{"formula": "hexagonal ordered MoSe0.5S1.5", "sg": "P-6m2", "xc": "r2SCAN+rVV10", "m*_DOS (electrons) [m_0]": 2.7, "effective density of states in the conduction band at room temperature [cm⁻³]": 1.1e+20, "energy separation between the two lowest conduction bands [eV]": 0.00, "effective mass (holes) [m_0]": 0.82, "mh* (DOS) [m_0]": 0.81, "effective density of states at the valence band edge at room temperature [cm⁻³]": 1.8e+19}
{"formula": "orthorhombic Li2BaSbH", "sg": "Cmcm", "xc": "r2SCAN meta-GGA", "m*_DOS (electrons) [m_0]": 0.47, "effective density of states in the conduction band at room temperature [cm⁻³]": 8e+18, "energy separation between the two lowest conduction bands [eV]": 0.40, "effective mass (holes) [m_0]": 0.32, "mh* (DOS) [m_0]": 0.50, "effective density of states at the valence band edge at room temperature [cm⁻³]": 8.8e+18}
{"formula": "trigonal Li3CeSb2", "sg": "P-3m1", "xc": "r2SCAN meta-GGA", "m*_DOS (electrons) [m_0]": 0.90, "effective density of states in the conduction band at room temperature [cm⁻³]": 2.1e+19, "energy difference from the first conduction band to the next with the same spin [eV]": 0.00, "mh* (DOS) [m_0]": 25, "effective density of states at the valence band edge at room temperature [cm⁻³]": 3.1e+21, "separation of the two highest valence bands in the VBM spin channel [eV]": 0.01}
{"formula": "trigonal Li2GeF6", "sg": "P321", "xc": "r2SCAN meta-GGA", "m*_DOS (electrons) [m_0]": 0.82, "effective density of states in the conduction band at room temperature [cm⁻³]": 1.9e+19, "energy separation between the two lowest conduction bands [eV]": 1.15, "effective mass (holes) [m_0]": 22, "mh* (DOS) [m_0]": 32, "effective density of states at the valence band edge at room temperature [cm⁻³]": 4.6e+21}
{"formula": "monoclinic Li2Mn(CO3)(SO4)", "sg": "P21/m", "xc": "r2SCAN+U", "m*_DOS (electrons) [m_0]": 0.73, "effective density of states in the conduction band at room temperature [cm⁻³]": 1.6e+19, "energy difference from the first conduction band to the next with the same spin [eV]": 0.31, "effective mass (holes) [m_0]": 43, "mh* (DOS) [m_0]": 17, "effective density of states at the valence band edge at room temperature [cm⁻³]": 1.8e+21}
{"formula": "monoclinic CsBSe3", "sg": "P21/c", "xc": "r2SCAN+rVV10", "m*_DOS (electrons) [m_0]": 4.0, "effective density of states in the conduction band at room temperature [cm⁻³]": 2e+20, "energy separation between the two lowest conduction bands [eV]": 0.00, "effective mass (holes) [m_0]": 1.4, "mh* (DOS) [m_0]": 2.0, "effective density of states at the valence band edge at room temperature [cm⁻³]": 7e+19}
{"formula": "C18H15Br2NO2", "sg": "Pc", "xc": "r2SCAN+rVV10", "m*_DOS (electrons) [m_0]": 6.2, "effective density of states in the conduction band at room temperature [cm⁻³]": 3.9e+20, "energy separation between the two lowest conduction bands [eV]": 0.00, "effective mass (holes) [m_0]": 23, "mh* (DOS) [m_0]": 11, "effective density of states at the valence band edge at room temperature [cm⁻³]": 8.8e+20}
{"formula": "monoclinic K2MnHf2Te6", "sg": "C2/m", "xc": "r2SCAN+rVV10", "m*_DOS (electrons) [m_0]": 2.4, "effective density of states in the conduction band at room temperature [cm⁻³]": 9.1e+19, "energy difference from the first conduction band to the next with the same spin [eV]": 0.04, "effective mass (holes) [m_0]": 0.78, "mh* (DOS) [m_0]": 1.9, "effective density of states at the valence band edge at room temperature [cm⁻³]": 6.8e+19}
{"formula": "triclinic C13H20ClN3O2", "sg": "P-1", "xc": "r2SCAN+rVV10", "m*_DOS (electrons) [m_0]": 5.9, "effective density of states in the conduction band at room temperature [cm⁻³]": 3.6e+20, "energy separation between the two lowest conduction bands [eV]": 0.34, "mh* (DOS) [m_0]": 14, "effective density of states at the valence band edge at room temperature [cm⁻³]": 1.3e+21, "energy separation between the two highest valence bands [eV]": 0.11}
{"formula": "monoclinic Rb3(SeO4)2", "sg": "C2", "xc": "r2SCAN meta-GGA", "m*_DOS (electrons) [m_0]": 17, "effective density of states in the conduction band at room temperature [cm⁻³]": 1.8e+21, "energy difference from the first conduction band to the next with the same spin [eV]": 3.64, "energy of the opposite-spin conduction band minimum above the CBM [eV]": 3.60, "effective mass (holes) [m_0]": 19, "mh* (DOS) [m_0]": 8.0}
{"formula": "cubic perovskite BaZrS3", "xc": "r2SCAN+rVV10", "m*_DOS (electrons) [m_0]": 1.1, "effective density of states in the conduction band at room temperature [cm⁻³]": 2.8e+19, "energy separation between the two lowest conduction bands [eV]": 0.00, "effective mass (holes) [m_0]": 0.92, "mh* (DOS) [m_0]": 2.7, "effective density of states at the valence band edge at room temperature [cm⁻³]": 1.1e+20}
{"formula": "triclinic C14H8N6S2", "sg": "P-1", "xc": "r2SCAN+rVV10", "m*_DOS (electrons) [m_0]": 6.5, "effective density of states in the conduction band at room temperature [cm⁻³]": 4.2e+20, "energy separation between the two lowest conduction bands [eV]": 0.03, "effective mass (holes) [m_0]": 8.6, "mh* (DOS) [m_0]": 7.9, "effective density of states at the valence band edge at room temperature [cm⁻³]": 5.5e+20}
{"formula": "hexagonal Na2Nb2(P2O7)3", "sg": "P63/m", "xc": "r2SCAN meta-GGA", "m*_DOS (electrons) [m_0]": 2.1, "effective density of states in the conduction band at room temperature [cm⁻³]": 7.9e+19, "energy separation between the two lowest conduction bands [eV]": 0.00, "effective mass (holes) [m_0]": 5.0, "mh* (DOS) [m_0]": 5.2, "effective density of states at the valence band edge at room temperature [cm⁻³]": 2.9e+20}
{"formula": "monoclinic CsBa2VCl8", "sg": "P2/m", "xc": "r2SCAN+U+rVV10", "m*_DOS (electrons) [m_0]": 4.2, "effective density of states in the conduction band at room temperature [cm⁻³]": 2.2e+20, "energy difference from the first conduction band to the next with the same spin [eV]": 1.51, "energy of the opposite-spin conduction band minimum above the CBM [eV]": 1.19, "effective mass (holes) [m_0]": 9.7, "mh* (DOS) [m_0]": 5.1}
{"formula": "ThP2O6F2", "sg": "P-3m1", "xc": "r2SCAN+rVV10", "m*_DOS (electrons) [m_0]": 7.3, "effective density of states in the conduction band at room temperature [cm⁻³]": 4.9e+20, "energy separation between the two lowest conduction bands [eV]": 0.09, "effective mass (holes) [m_0]": 3.0, "mh* (DOS) [m_0]": 2.9, "effective density of states at the valence band edge at room temperature [cm⁻³]": 1.3e+20}
{"formula": "monoclinic Rb3Nd2PmS6", "sg": "C2/m", "xc": "r2SCAN+rVV10", "m*_DOS (electrons) [m_0]": 1.4, "effective density of states in the conduction band at room temperature [cm⁻³]": 4e+19, "energy separation between the two lowest conduction bands [eV]": 0.45, "effective mass (holes) [m_0]": 0.98, "mh* (DOS) [m_0]": 1.8, "effective density of states at the valence band edge at room temperature [cm⁻³]": 6.1e+19}
{"formula": "orthorhombic Sr4N2Cl5", "sg": "Immm", "xc": "r2SCAN+rVV10", "m*_DOS (electrons) [m_0]": 4.8, "effective density of states in the conduction band at room temperature [cm⁻³]": 2.6e+20, "energy difference from the first conduction band to the next with the same spin [eV]": 0.75, "effective mass (holes) [m_0]": 2.4, "mh* (DOS) [m_0]": 3.9, "effective density of states at the valence band edge at room temperature [cm⁻³]": 1.9e+20}
{"formula": "triclinic Ca2CoIrO6", "sg": "P-1", "xc": "r2SCAN+U", "m*_DOS (electrons) [m_0]": 2.2, "effective density of states in the conduction band at room temperature [cm⁻³]": 8e+19, "energy difference from the first conduction band to the next with the same spin [eV]": 0.05, "effective mass (holes) [m_0]": 4.0, "mh* (DOS) [m_0]": 5.7, "effective density of states at the valence band edge at room temperature [cm⁻³]": 3.4e+20}
{"formula": "Ag2NpSe3", "sg": "P31m", "xc": "r2SCAN+rVV10", "m*_DOS (electrons) [m_0]": 14, "effective density of states in the conduction band at room temperature [cm⁻³]": 1.3e+21, "energy difference from the first conduction band to the next with the same spin [eV]": 0.03, "effective mass (holes) [m_0]": 4.1, "mh* (DOS) [m_0]": 7.3, "effective density of states at the valence band edge at room temperature [cm⁻³]": 4.9e+20}
{"formula": "NASICON-type MnTi4(PO4)6", "xc": "r2SCAN+U", "m*_DOS (electrons) [m_0]": 17, "effective density of states in the conduction band at room temperature [cm⁻³]": 1.7e+21, "energy difference from the first conduction band to the next with the same spin [eV]": 0.00, "energy of the opposite-spin conduction band minimum above the CBM [eV]": 0.02, "effective mass (holes) [m_0]": 4.6, "mh* (DOS) [m_0]": 7.1}
{"formula": "tetragonal Cs2TcIBr5", "sg": "I4mm", "xc": "r2SCAN+rVV10", "m*_DOS (electrons) [m_0]": 3.8, "effective density of states in the conduction band at room temperature [cm⁻³]": 1.9e+20, "energy difference from the first conduction band to the next with the same spin [eV]": 0.02, "effective mass (holes) [m_0]": 1.3, "mh* (DOS) [m_0]": 2.7, "effective density of states at the valence band edge at room temperature [cm⁻³]": 1.1e+20}
{"formula": "monoclinic C3H6N4O5", "sg": "P21/c", "xc": "r2SCAN+rVV10", "m*_DOS (electrons) [m_0]": 8.9, "effective density of states in the conduction band at room temperature [cm⁻³]": 6.7e+20, "energy separation between the two lowest conduction bands [eV]": 0.00, "effective mass (holes) [m_0]": 18, "mh* (DOS) [m_0]": 16, "effective density of states at the valence band edge at room temperature [cm⁻³]": 1.6e+21}
{"formula": "orthorhombic Ga2GeO5", "sg": "Pnnm", "xc": "r2SCAN meta-GGA", "m*_DOS (electrons) [m_0]": 0.32, "effective density of states in the conduction band at room temperature [cm⁻³]": 4.5e+18, "energy separation between the two lowest conduction bands [eV]": 2.66, "effective mass (holes) [m_0]": 5.4, "mh* (DOS) [m_0]": 6.1, "effective density of states at the valence band edge at room temperature [cm⁻³]": 3.8e+20}
{"formula": "trigonal AcGeRuO6", "sg": "P-31c", "xc": "r2SCAN meta-GGA", "m*_DOS (electrons) [m_0]": 5.7, "effective density of states in the conduction band at room temperature [cm⁻³]": 3.4e+20, "energy difference from the first conduction band to the next with the same spin [eV]": 0.00, "effective mass (holes) [m_0]": 5.9, "mh* (DOS) [m_0]": 5.5, "effective density of states at the valence band edge at room temperature [cm⁻³]": 3.2e+20}
{"formula": "trigonal CsRbPtF6", "sg": "P-31c", "xc": "r2SCAN meta-GGA", "m*_DOS (electrons) [m_0]": 20, "effective density of states in the conduction band at room temperature [cm⁻³]": 2.3e+21, "energy separation between the two lowest conduction bands [eV]": 0.00, "effective mass (holes) [m_0]": 32, "mh* (DOS) [m_0]": 24, "effective density of states at the valence band edge at room temperature [cm⁻³]": 2.9e+21}
{"formula": "monoclinic Cs2In2Bi2O", "sg": "C2/m", "xc": "r2SCAN+rVV10", "m*_DOS (electrons) [m_0]": 0.61, "effective density of states in the conduction band at room temperature [cm⁻³]": 1.2e+19, "energy separation between the two lowest conduction bands [eV]": 0.67, "effective mass (holes) [m_0]": 0.92, "mh* (DOS) [m_0]": 1.3, "effective density of states at the valence band edge at room temperature [cm⁻³]": 3.7e+19}
{"formula": "Li2MgW2O8", "sg": "P-1", "xc": "r2SCAN meta-GGA", "m*_DOS (electrons) [m_0]": 8.2, "effective density of states in the conduction band at room temperature [cm⁻³]": 5.9e+20, "energy separation between the two lowest conduction bands [eV]": 0.20, "effective mass (holes) [m_0]": 3.5, "mh* (DOS) [m_0]": 5.8, "effective density of states at the valence band edge at room temperature [cm⁻³]": 3.5e+20}
{"formula": "Na2TeI6", "sg": "R-3", "xc": "r2SCAN+rVV10", "m*_DOS (electrons) [m_0]": 6.0, "effective density of states in the conduction band at room temperature [cm⁻³]": 3.7e+20, "energy separation between the two lowest conduction bands [eV]": 0.00, "effective mass (holes) [m_0]": 2.2, "mh* (DOS) [m_0]": 4.9, "effective density of states at the valence band edge at room temperature [cm⁻³]": 2.7e+20}
{"formula": "C7H12INO", "sg": "P-1", "xc": "r2SCAN+rVV10", "m*_DOS (electrons) [m_0]": 8.6, "effective density of states in the conduction band at room temperature [cm⁻³]": 6.3e+20, "energy separation between the two lowest conduction bands [eV]": 0.60, "effective mass (holes) [m_0]": 5.3, "mh* (DOS) [m_0]": 4.0, "effective density of states at the valence band edge at room temperature [cm⁻³]": 2e+20}
{"formula": "monoclinic Tl2Ag2PtO6", "sg": "C2/m", "xc": "r2SCAN meta-GGA", "m*_DOS (electrons) [m_0]": 0.58, "effective density of states in the conduction band at room temperature [cm⁻³]": 1.1e+19, "energy separation between the two lowest conduction bands [eV]": 2.52, "effective mass (holes) [m_0]": 2.7, "mh* (DOS) [m_0]": 6.7, "effective density of states at the valence band edge at room temperature [cm⁻³]": 4.3e+20}
{"formula": "monoclinic Y2NiPdO6", "sg": "C2/m", "xc": "r2SCAN+U", "m*_DOS (electrons) [m_0]": 8.9, "effective density of states in the conduction band at room temperature [cm⁻³]": 6.6e+20, "energy difference from the first conduction band to the next with the same spin [eV]": 0.08, "effective mass (holes) [m_0]": 2.4, "mh* (DOS) [m_0]": 2.4, "effective density of states at the valence band edge at room temperature [cm⁻³]": 9.1e+19}
{"formula": "rhombohedral PbPuCl6", "sg": "R-3", "xc": "r2SCAN+rVV10", "m*_DOS (electrons) [m_0]": 15, "effective density of states in the conduction band at room temperature [cm⁻³]": 1.5e+21, "energy difference from the first conduction band to the next with the same spin [eV]": 0.31, "energy of the opposite-spin conduction band minimum above the CBM [eV]": 1.06, "effective mass (holes) [m_0]": 1.6, "mh* (DOS) [m_0]": 0.94}